crystal & symmetry & theory & shortest bond length from V to its first coordination sphere [Å] & maximum first-shell V–neighbour separation r$_{max}$ [Å] \\
\hline
monoclinic F1 Na2 S2 V1 & C2/m, #12 & DFT (PBEsol) & 2.397 & 2.409 \\